Simulation summary

Q: What does DFT-HSE06 give for monoclinic ThLaPS₃ [P2₁/m]?
A: The calculated band gap is 0.71 eV.

Q: What does r2SCAN+rVV10 give for NaRu2O4 [P-1]?
A: The calculated band gap is 0.41 eV.

Q: What does r2SCAN+U give for orthorhombic FeZnSiO₄ [Imma]?
A: The calculated band gap is 2.61 eV.

Task: estimate the DFT-r2SCAN result for hexagonal AuScGe [P6̄m2].
Answer: calculated band gap 0.00 eV